First-principles data

Crystal & Case & Method & Remark & Result \\
\hline
low-density amorphous InGaZnO4 (4.75 g/cm³) & hydroxyl's O at interstitial H (charge -1; with two electrons trapped on metals) & HSE06 ΔSCF on r²SCAN geometries & a learned potential made the glass; some sites may ionize in a larger cell; some sites include a lasting rearrangement of the glass; most sites are probably less stable than at charge +1 & 1-sigma scatter of the oxygen 1s core-electron binding energy shift (ΔCEBE) across 32 sites 0.55 eV \\
amorphous 10:1:1 indium-gallium-zinc oxide & hydroxyl's O at an O vacancy holding two H (charge +2) & HSE06 ΔSCF on r²SCAN geometries & a learned potential made the glass & 1-sigma scatter of the oxygen 1s core-electron binding energy shift (ΔCEBE) across 4 sites 0.28 eV \\
amorphous 2:1:3 indium-gallium-zinc oxide & O atom (of those within 4 Å) whose 1s level changes most at interstitial H (charge -1) & HSE06 ΔSCF on r²SCAN geometries & not checked against measurements; a learned potential made the glass; some sites aren't minima in HSE06; some sites include a lasting rearrangement of the glass; most sites probably have a lower form & 1-sigma scatter of the oxygen 1s core-electron binding energy shift (ΔCEBE) across 8 sites 0.28 eV \\
amorphous 2:1:1 indium-gallium-zinc oxide & O atom (of those within 4 Å) whose 1s level changes most at an O vacancy (charge +2) & r²SCAN ΔSCF & not checked against measurements; a learned potential made the glass; some sites aren't minima in HSE06; some sites include a lasting rearrangement of the glass & 1-sigma scatter of the oxygen 1s core-electron binding energy shift (ΔCEBE) across 26 sites 0.40 eV \\
amorphous In-Ga oxide (In:Ga = 1:2) & O atom (of those within 4 Å) whose 1s level changes most at an O vacancy (charge +2) & HSE06 ΔSCF on r²SCAN geometries & not checked against measurements; a learned potential made the glass; some sites include a lasting rearrangement of the glass & 1-sigma scatter of the oxygen 1s core-electron binding energy shift (ΔCEBE) across 8 sites 0.53 eV \\
amorphous In-Ga-Zn oxide (In:Ga:Zn = 3:1:1) & O atom (of those within 4 Å) whose 1s level changes most at an O vacancy (charge +2) & HSE06 ΔSCF on r²SCAN geometries & not checked against measurements; a learned potential made the glass; some sites aren't minima in HSE06; some sites include a lasting rearrangement of the glass & 1-sigma scatter of the oxygen 1s core-electron binding energy shift (ΔCEBE) across 16 sites 0.39 eV \\
amorphous Ga-Zn oxide (Ga:Zn = 1:1) & hydroxyl's O at interstitial H (charge -1; with two electrons trapped on metals) & LAK ΔSCF on r²SCAN geometries & a learned potential made the glass; some sites may ionize in a larger cell; most sites include a lasting rearrangement of the glass; most sites are probably less stable than at charge +1 & 1-sigma scatter of the oxygen 1s core-electron binding energy shift (ΔCEBE) across 8 sites 0.30 eV \\